Simulation summary

[r2SCAN+rVV10] Fm3̄m CoSi₂(111) deposited on F4̄3m ZnSe(110) (remark: this method failed a lab check: work of separation): ideal work of separation (W_sep) = 0.90 J/m^2
[r2SCAN+rVV10] P63/mmc Tm(10-10) on P63/mmc WSe2(0001) (remark: this method failed a lab check: work of separation): ideal work of separation (W_sep) = 1.23 J/m^2
[r2SCAN+rVV10] P213 CoSi(100) on Pm-3m HfIr3(100): ideal work of separation (W_sep) = 4.70 J/m^2, shortest nearest-neighbor distance across the interface = 2.25 angstrom, CPD = -0.53 eV
[r2SCAN+rVV10] P4/n SrBr₂(001) deposited on F4̄3m SiGe(110): ideal work of separation (W_sep) = 0.49 J/m^2, shortest nearest-neighbor distance across the interface = 2.41 angstrom, interfacial dipole = -0.54 eV
[r2SCAN+rVV10] RuAl(110)–YAlO₃(100) (orthorhombic perovskite structure) interface (remark: this method failed a lab check: a work of adhesion's change between two substrates): separation work = 1.51 J/m^2, metal–substrate work of adhesion W_a (not exceeding 2σ_metal) = 1.51 J/m^2, wetting angle θ = 116 deg
[r2SCAN+rVV10] P6/mmm BaAg₅(101̄0) deposited on C2/m TaAs₂(101̄): ideal work of separation (W_sep) = 1.63 J/m^2, shortest nearest-neighbor distance across the interface = 2.50 angstrom, CPD = -2.28 eV
[r2SCAN+rVV10] P6₃/mcm Sc₅Si₃(0001) deposited on P4₁2₁2 Ti₅Si₄(100): ideal work of separation (W_sep) = 2.94 J/m^2, shortest nearest-neighbor distance across the interface = 2.45 angstrom, CPD = -1.31 eV
[r2SCAN+rVV10] P-4m2 CdZnTe2(112) [zincblende (110)] on R3m ZrCl2(0001): ideal work of separation (W_sep) = 0.17 J/m^2, shortest nearest-neighbor distance across the interface = 3.65 angstrom, interfacial dipole = 0.09 eV
[r2SCAN+rVV10] P4₂/mnm RuO₂(100) deposited on Im3̄m W(110): ideal work of separation (W_sep) = 4.94 J/m^2, shortest nearest-neighbor distance across the interface = 2.04 angstrom, CPD = 0.79 eV
[r2SCAN+rVV10] Pnma TiSi(001) deposited on P6₃/mmc Re(0001): ideal work of separation (W_sep) = 4.22 J/m^2, shortest nearest-neighbor distance across the interface = 2.42 angstrom, CPD = -1.14 eV
[r2SCAN+rVV10] P4/mbm Nb₃B₂(111) deposited on Fm3̄m Pb(100): ideal work of separation (W_sep) = 2.38 J/m^2, shortest nearest-neighbor distance across the interface = 2.34 angstrom, CPD = 0.25 eV
[r2SCAN+rVV10] Pmmn Cu3Sn(001) on C2/m Al2O3(100) (remark: this method failed a lab check: work of separation): ideal work of separation (W_sep) = 0.39 J/m^2
[r2SCAN+rVV10] P4̄m2 Si₃Ge(210) [diamond structure (310)] deposited on P4₂/mnm TiO₂(100): ideal work of separation (W_sep) = 1.32 J/m^2, shortest nearest-neighbor distance across the interface = 1.68 angstrom, interfacial dipole = -0.58 eV
[r2SCAN+rVV10] P42/mnm SnO2(100) on P63mc AlN(10-10): ideal work of separation (W_sep) = 2.76 J/m^2, shortest nearest-neighbor distance across the interface = 1.82 angstrom, interfacial dipole = 2.12 eV
[r2SCAN+rVV10] Ni(111) on RhSi(001) (FeSi structure) (remark: this method failed its lab check): separation work = 3.55 J/m^2, metal–substrate work of adhesion W_a (not exceeding 2σ_metal) = 3.55 J/m^2, wetting angle θ = 64 deg
[r2SCAN+rVV10] Pm3̄m ZrIr₃(110) deposited on Ia3̄ La₂O₃(110) (remark: this method failed a lab check: work of separation): ideal work of separation (W_sep) = 2.19 J/m^2
[r2SCAN+rVV10] P2₁/m MoTe₂(001) deposited on P6₃/mmc VP(101̄0): ideal work of separation (W_sep) = 0.65 J/m^2, shortest nearest-neighbor distance across the interface = 2.55 angstrom, CPD = -0.20 eV
[r2SCAN+rVV10] Pm3̄m LaPd₃(110) deposited on Pm3̄n Nb₃Sn(110): ideal work of separation (W_sep) = 3.98 J/m^2, shortest nearest-neighbor distance across the interface = 2.58 angstrom, CPD = 0.44 eV
[r2SCAN+rVV10] Cmc2₁ Ge₂ON₂(110) deposited on P4̄3m Cu₃VSe₄(110): ideal work of separation (W_sep) = 0.83 J/m^2, shortest nearest-neighbor distance across the interface = 1.86 angstrom, interfacial dipole = 1.24 eV
[r2SCAN+rVV10] Fm-3m LaP(100) on P63mc AlN(10-10): ideal work of separation (W_sep) = 1.10 J/m^2, shortest nearest-neighbor distance across the interface = 2.49 angstrom, interfacial dipole = -0.58 eV
[r2SCAN+rVV10] Pd(111)–W₂C(111) (ζ-Fe2N structure) interface: separation work = 3.98 J/m^2, metal–substrate work of adhesion W_a (not exceeding 2σ_metal) = 3.78 J/m^2, wetting angle θ = 0 deg, equilibrium interface separation d_eq = 1.66 angstrom
[r2SCAN+rVV10] Fm3̄m NdS(100) deposited on Fm3̄m TiC(100): ideal work of separation (W_sep) = 1.31 J/m^2, shortest nearest-neighbor distance across the interface = 2.61 angstrom, CPD = -2.28 eV
[r2SCAN+rVV10] P4₂/mnm ZnF₂(110) deposited on R3̄m RbDyO₂(0001): ideal work of separation (W_sep) = 0.37 J/m^2, shortest nearest-neighbor distance across the interface = 2.99 angstrom, interfacial dipole = 3.08 eV
[r2SCAN+rVV10] Im-3m Ta(100) on P4/mmm MnIr(110): ideal work of separation (W_sep) = 4.75 J/m^2, shortest nearest-neighbor distance across the interface = 2.40 angstrom, CPD = -1.01 eV
[r2SCAN+rVV10] BL VPS₄ (remark: this method failed a lab check: work of separation): work of adhesion (W_ad) = 0.25 J/m^2
[r2SCAN+rVV10] I4/mcm CuAl₂(101) deposited on F4̄3m GaAs(110) (remark: this method failed a lab check: work of separation): ideal work of separation (W_sep) = 1.22 J/m^2
[r2SCAN+rVV10] P4/mmm TiAlN2(001) [rock salt (100)] on Fd-3m TiW(100) [bcc (100)]: ideal work of separation (W_sep) = 3.21 J/m^2, shortest nearest-neighbor distance across the interface = 2.33 angstrom, CPD = -2.25 eV
[r2SCAN+rVV10] Al(001) on MoSi-ended Mo3Si(001) (A15 structure) (remark: this method failed its lab check): separation work = 2.80 J/m^2, metal–substrate work of adhesion W_a (not exceeding 2σ_metal) = 2.39 J/m^2, wetting angle θ = 0 deg
[r2SCAN+rVV10] P-6m2 NbN(10-11) on R-3m Bi2Te3(0001) (remark: this method failed a lab check: work of separation): ideal work of separation (W_sep) = 1.80 J/m^2
[r2SCAN+rVV10] P6₃/mmc Ti₃Al(101̄0) deposited on Pm3̄m ScPt(110): ideal work of separation (W_sep) = 3.51 J/m^2, shortest nearest-neighbor distance across the interface = 2.47 angstrom, CPD = -0.14 eV
[r2SCAN+rVV10] P6₃mc CdS(101̄0) deposited on Fm3̄m NaF(100): ideal work of separation (W_sep) = 0.32 J/m^2, shortest nearest-neighbor distance across the interface = 2.40 angstrom, interfacial dipole = 1.82 eV
[r2SCAN+rVV10] Tl(0001)–TaN(112̄0) (ε-TaN structure) interface: separation work = 1.02 J/m^2, metal–substrate work of adhesion W_a (not exceeding 2σ_metal) = 0.94 J/m^2, wetting angle θ = 0 deg, equilibrium interface separation d_eq = 2.55 angstrom